Calculated properties

- AlB₃N₄ (Imm2), at 4 GPa: r²SCAN+D3(BJ) electron effective mass m* 0.54 m_0
- skutterudite EuOs₄P₁₂: PBE+U average volume per atom 15.8 Å^3/atom
- MnFe₂PdB₂ (Cmm2), +1% biaxial strain in the (100) plane: PET-OMat-S (machine-learned potential) average volume per atom 10.0 Å^3/atom
- LiMg₂ (P6₃/mmc): PW91 (remark: doubtful) electronic DOS in a window of about ±0.2 eV centered on the Fermi energy 0.383 states/eV per atom